Within VASP (PBEsol), H in W with 200 ppm Zr at 280 °C and +0.8 GPa (remark: positive pressure is hydrostatic tension) is found to have a diffusion barrier of 0.150 eV and a log₁₀ of the apparent diffusion constant in m²·s⁻¹ of -8.471. hydrogen at 150 °C in aluminum with 1000 ppm added yttrium was studied in PBE, where its diffusion barrier equals 0.152 eV and its binding energy of the trap equals 0.236 eV. hydrogen at 120 °C in molybdenum with 20 ppm added zirconium was studied in PBE, where its diffusion barrier equals 0.119 eV and its binding energy of the trap equals 0.168 eV. H in Cu (2 ppm vacancies, 130°C) was studied in VASP (PBEsol), where its diffusion barrier equals 0.410 eV, its binding energy of the trap equals 0.283 eV, its log₁₀ of the apparent diffusion constant in m²·s⁻¹ equals -11.48 and its log₁₀ Φ (Φ in mol·m⁻¹·s⁻¹·Pa^−0.5) equals -15.18. Within our DFT code (LDA), H in Pd (1000 ppm vacancies, 100°C) is found to have a diffusion barrier of 0.323 eV, a binding energy of the trap of 0.201 eV, a log10 of the apparent solubility (Sieverts' constant) in mol/m³/Pa^0.5 of 6.19 and a log₁₀ Φ (Φ in mol·m⁻¹·s⁻¹·Pa^−0.5) of -5.337. hydrogen at 240 °C in copper with 100 ppm added molybdenum was studied in PBE, where its diffusion barrier equals 0.355 eV and its binding energy of the trap equals 0.248 eV. H in W with 8 ppm Nb at 280 °C was studied in our DFT code (LDA), where its diffusion barrier equals 0.152 eV, its binding energy of the trap equals 0.131 eV, its log₁₀ of the apparent diffusion constant in m²·s⁻¹ equals -8.436 and its log₁₀ Φ (Φ in mol·m⁻¹·s⁻¹·Pa^−0.5) equals -15.01. H in Rh with 1000 ppm of Ti impurities (+1.5 GPa, 145 °C) was studied in PBE (remark: positive pressure is hydrostatic tension), where its diffusion barrier equals 0.468 eV and its binding energy of the trap equals 0.0320 eV.